Computed values

uncoated RuAl(110) substrate, ordered monolayer of the phosphonic acid C6H6F9O3P (R-PO(OH)2 → RPO3H* + ½ H2, R = 1H,1H,2H,2H-perfluorohexyl), 3.19 × 10¹⁴ molecules/cm², 2 per cell; optB88-vdW on rev-vdW-DF2 geometries (remark: this kind of calculation missed its lab check; r2SCAN+rVV10's magnetism here may be an artefact; such changes were mostly too negative; noisy by about 0.05 eV); ΔΦ -0.17 eV
unmodified rhodium (111), ordered monolayer of the carboxylic acid C13H10O2 (R-COOH → RCOO* + ½ H2, R = biphenyl-4-yl), 4.6 × 10¹⁴ molecules/cm², 2 per cell; r2SCAN+rVV10 on rev-vdW-DF2 geometries (remark: this kind of calculation missed its lab check; such changes were mostly too negative); ΔΦ -1.90 eV